First-principles data

Mg3Hf3Zr(0001) (space group P63/m, No. 176), 4.9 Å film / N12 / N(E) within ~0.2 eV of EF: 1.150 states/eV per atom
Ti2Ru(100) (space group I4/mmm, No. 139), 7.6 Å film / r2SCAN+rVV10 / N(E) within ~0.2 eV of EF: 0.859 states/eV per atom
La3CSb(10-10) (space group P63/mmc, No. 194), 12.1 Å film / HSE06 / N(E) within ~0.2 eV of EF: 0.892 states/eV per atom
Ca3PdIn3Ge2 (space group P-62m), (10-10) surface, 12.6 Å film / r2SCAN+SOC / N(E) within ~0.2 eV of EF: 0.484 states/eV per atom
YGa3Al2 (space group P-3m1, No. 164) / LDA / N(E) within ~0.2 eV of EF: 0.212 states/eV per atom
NbWB (space group Cmcm), (001) surface, 6.3 Å film / HSE06 / N(E) within ~0.2 eV of EF: 0.377 states/eV per atom
La2AuGe, (110) film, about 10 Å thick (on the ordered crystal's own axes), with Lu for the outermost La / HSEsol / N(E) within ~0.2 eV of EF: 0.676 states/eV per atom
NaFeP(101) (space group P4/nmm, No. 129), 9.8 Å film / r2SCAN+rVV10 / N(E) within ~0.2 eV of EF: 0.425 states/eV per atom / spin polarisation near the Fermi level: 48.30 % / maximum spin magnetic moment on a single atom: 2.379 μB
VTiSi4 (space group F222), (110) surface, 4.0 Å film / r2SCAN / N(E) within ~0.2 eV of EF: 0.668 states/eV per atom
HfPd2Sn, (110) surface slab, about 9 Å thick, with Ti for the outermost Hf / r2SCAN / N(E) within ~0.2 eV of EF: 0.697 states/eV per atom
Zr2Ni2In (space group Cmmm), (110) surface, 7.5 Å film / HSE06 / N(E) within ~0.2 eV of EF: 0.705 states/eV per atom
InAu2Sb (space group Pmmn), (100) surface, 4.4 Å film / r2SCAN+rVV10 / N(E) within ~0.2 eV of EF: 0.644 states/eV per atom
Nb6VPt (space group I4/mmm), (100) surface, 6.8 Å film / r2SCAN+SOC / N(E) within ~0.2 eV of EF: 1.125 states/eV per atom
ordered Hf0.5Zr0.5N (space group Pmmn, No. 59) / r2SCAN / N(E) within ~0.2 eV of EF: 0.265 states/eV per atom
NbWMo4 (space group Cmm2), (100) surface, 9.5 Å film / PBEsol / N(E) within ~0.2 eV of EF: 0.846 states/eV per atom
Zr2Si (space group P-62m, No. 189) / r2SCAN+SOC / N(E) within ~0.2 eV of EF: 0.619 states/eV per atom
BaMg2AuSi (space group I4mm, No. 107) / HSE06 / N(E) within ~0.2 eV of EF: 0.339 states/eV per atom
NbW3Mo2(001) (space group Imma, No. 74), 9.0 Å film / r2SCAN+SOC / N(E) within ~0.2 eV of EF: 0.630 states/eV per atom
Nb8Fe(010) (space group Fmmm, No. 69), 9.7 Å film / r2SCAN / N(E) within ~0.2 eV of EF: 0.954 states/eV per atom
Sc2RuCo(110) (space group Fm-3m, No. 225), 11.0 Å film / r2SCAN / N(E) within ~0.2 eV of EF: 0.765 states/eV per atom
Sr2PdAg(110) (space group Fm-3m, No. 225), 13.2 Å film / PBEsol (remark: doubtful) / N(E) within ~0.2 eV of EF: 0.529 states/eV per atom
HfSbS4 (space group C2/m, No. 12), isolated sheet, 2 layers / mTASK / N(E) within ~0.2 eV of EF: 0.296 states/eV per atom
Co4PdAl5 (space group P4/mmm), (110) surface, 4.0 Å film / HSE06 (remark: doubtful) / N(E) within ~0.2 eV of EF: 0.412 states/eV per atom
Pd4BiAs3 (space group Imm2, No. 44) / HSE06 / N(E) within ~0.2 eV of EF: 0.339 states/eV per atom
InTeS2(10-10) (space group R-3m, No. 166), 10.9 Å film / BLYP / N(E) within ~0.2 eV of EF: 0.172 states/eV per atom
CaCu2GaGe(010) (space group Imm2, No. 44), 12.2 Å film / r2SCAN / N(E) within ~0.2 eV of EF: 0.459 states/eV per atom
SrMgTiPt2(100) (space group I-4m2, No. 119), 6.4 Å film / PBEsol / N(E) within ~0.2 eV of EF: 0.819 states/eV per atom
MgRuIn2(010) (space group Cmcm, No. 63), 10.5 Å film / SG4 / N(E) within ~0.2 eV of EF: 0.385 states/eV per atom
BaMoSbO6 (space group P312, No. 149) / r2SCAN+D3(BJ)-ATM / N(E) within ~0.2 eV of EF: 0.290 states/eV per atom
SrMgPd, (100) surface slab, about 8 Å thick / HSE06 / N(E) within ~0.2 eV of EF: 0.353 states/eV per atom
SnAs(10-10) (space group P63/mmc, No. 194), 3.4 Å film / r2SCAN+D3(BJ) / N(E) within ~0.2 eV of EF: 0.452 states/eV per atom
V2MoFe(110) (space group Fm-3m, No. 225), 8.3 Å film / LDA / N(E) within ~0.2 eV of EF: 0.992 states/eV per atom